Calculated properties

Crystal, Symmetry, Functional, Result
K4Np3PuSe8, R-3m, r²SCAN+rVV10, nearest neighbours (Np–Se) 2.95 Å; nearest neighbours (Pu–Se) 2.95 Å; nearest neighbours (K–Se) 3.29 Å
rhombohedral Ca3CuZn8, R3m, r²SCAN, mean Bader charge (Ca) 1.30 e; mean Bader charge (Cu) -0.27 e; mean Bader charge (Zn) -0.45 e
orthorhombic RbCd2F5, Immm, r²SCAN, electron density of states mass 0.48 m_e; effective density of conduction states at 300 K 8.2e+18 per cm³; distance to the next conduction band 3.97 eV; hole mass 9.9 m_e; hole density of states mass 24 m_e; effective density of valence states at 300 K 3e+21 per cm³
monoclinic Ag(BF4)2, C2/m, r²SCAN+rVV10, volume 11.2 Å³/atom
Mg2Pt8As, P4/mmm, r²SCAN, states at Fermi level with spin-orbit coupling 0.75 per eV per atom
monoclinic Bi3InMo2O12, C2/c, HSE06, theoretical least direct gap 3.99 eV; theoretical band gap with spin-orbit coupling 3.77 eV; theoretical least direct gap with spin-orbit coupling 3.80 eV
monoclinic La4In2S, C2/m, r²SCAN, magnetic moment 0.00 μB/atom
Ca2ZnMoN4, Pmn21, r²SCAN shifted to the HSE06 gap, refractive index at 589 nm (along a) 2.63; refractive index at 589 nm (along b) 2.47; refractive index at 589 nm (along c) 2.52